Calculations on Cs7Fe2O8 (P21/c) with r²SCAN+U shifted to the HSE06 gap yield a calculated onset above band gap of 0.01 eV, an onset of direct absorption at 10 per μm of 2.30 eV, a direct absorption at 589 nm of 0.21 per μm and an efficiency of an ideal solar cell 0.5 μm thick by direct absorption of 24.6 %.
Calculations on Al$_7$Ag$_2$Ca$_2$Sr (R$\bar{3}$m, no. 166) with r²SCAN yield an elastic constant (C11) of 125 GPa, an elastic constant (C12) of 35.3 GPa, an elastic constant (C13) of 37.0 GPa, an elastic constant (C33) of 141 GPa, an elastic constant (C44) of 47.0 GPa and an elastic constant (C14) of -3.3 GPa.
Calculations on Pa$_4$BaO$_{10}$ (R$\bar{3}$m, no. 166) with HSE06 yield a calculated least direct gap of 0.75 eV.
With r²SCAN, we obtain for GaInRh (Pnma, no. 62) a permittivity at 633 nm (ε1) of 4.5 and a permittivity at 633 nm (ε2) of 18.
With r²SCAN, we obtain for TiPbO$_3$ (P2$_1$/m, no. 11) an electron effective mass of 1.90 electron masses.
Calculations on YAgAu4Al2 (R-3m) with r²SCAN yield an absorption of a small sphere in water (400 to 700 nm) of 24 μm²/μm³ and an absorption of a small sphere in water (700 to 1350 nm) of 3.0 μm²/μm³.
Calculations on AlK$_3$O$_3$ (C2/m, no. 12) with r²SCAN yield a mean Bader basin volume (K) of 19.5 Å³, a mean Bader basin volume (Al) of 3.7 Å³ and a mean Bader basin volume (O) of 19.3 Å³.
Calculations on NpPdNiO$_6$ (P$\bar{3}$1c, no. 163) with r²SCAN+U yield an electron effective mass of 4.20 electron masses.